{"compound": "4H-SiC (space group P6₃mc) with 0.781% of the Si atoms replaced by As (3.8×10²⁰ cm⁻³)", "system": "r2SCAN cell dimensions of the dopant-free crystal, periodic neutral dopants, k site 4-fold coordinated by C, local point group 3m, spin-orbit effects excluded", "method": "TASK on r²SCAN geometries", "remark": "not checked against measurements; another form is close in energy, and other methods may prefer it", "number of free electrons donated by each dopant atom": 1}
{"compound": "gaseous Cu(OEt)⁻", "system": "doublet, anion of: ethoxocopper", "method": "ωB97X-D3(BJ)", "zero-point energy [eV]": 1.856}
{"compound": "HF2⁻-induced splitting of Si(OSiH3)F2-OSiH3 (SiO2 model cluster) at its Si–O bond under aqueous conditions", "system": "3 additional explicit H₂O, etchant at 1 mol L⁻¹, associative reaction path", "method": "ωB97M-V/SMD//B3LYP-D4", "remark": "this method missed its lab check", "activation free energy at 25 °C (largest rise from the reactants or any earlier minimum) [kJ mol⁻¹]": 23.1, "log10 of the Eyring rate constant per bond (s⁻¹) at 25 °C and 1 M etchant": 8.8, "log_10 of the per-bond second-order Eyring rate constant (M⁻¹ s⁻¹) at 25 °C in the dilute limit": 8.8}
{"compound": "SiMe3(NEt2) adsorbed on hydroxylated anatase TiO2(001), with 4.7 terminal OH per nm²", "system": "adsorbed without dissociation, 0.78/nm²", "method": "RPBE-D3//r²SCAN+rVV10", "remark": "not checked against measurements; the real surface's reconstruction is left out; at best metastable, as a reacted form is lower in r2SCAN+rVV10", "E_slab+ads − E_slab − E_ads,free [eV]": -0.85}
{"compound": "hydroxylated monoclinic HfO2(-111), with 2.3 terminal OH and 2.3 bridging OH per nm²", "system": "surface O atom (bonded to 3 Hf; 3.2 Å below the surface's top heavy atom; one of 3 alike)", "method": "r²SCAN on r²SCAN+rVV10 geometries", "ground-state QTAIM charge of O [e]": -1.28, "Bader charge on core-ionised O, counting the hole's positive charge [e]": -0.78}
{"compound": "initially bare InP(110) surface at HCl coverage of 4.1 nm⁻²", "system": "lateral cell area of 1.47 nm²", "method": "r²SCAN+rVV10", "remark": "this method missed its lab check on level shifts", "VBM of the upper half of the slab vs. vacuum [eV]": -6.63, "LUMO energy of the top half of the slab with respect to the vacuum level [eV]": -5.05}
{"compound": "a-InGaZnO4 at a low density of 5.53 g/cm³", "system": "O atom (bonded to 1 In and 2 Ga; 2.51 Å from the defect) at an O vacancy (charge +2; the missing O was bonded to 2 In and 2 Ga; nearest metals In at 2.3 Å, Ga at 2.5 Å, In at 2.6 Å, Ga at 3.0 Å and Ga at 3.3 Å)", "method": "HSE06 on r²SCAN geometries", "remark": "such values missed their lab check; a learned potential made the glass", "¹⁷O quadrupole coupling constant (C_Q) [MHz]": 5.21}
{"compound": "interstitial H near the interface of amorphous HfO2 on amorphous InGaZn4O7", "system": "5.8 Å into the amorphous HfO2 from interface 2, bonded to 1 O at charge +1, bonded to 2 Hf at charge -1", "method": "HSE06", "remark": "one site in one model; this method missed its lab check", "isotropic H-1 hyperfine coupling constant of the atom with the largest spin density, charge state 0 [MHz]": 1292.9}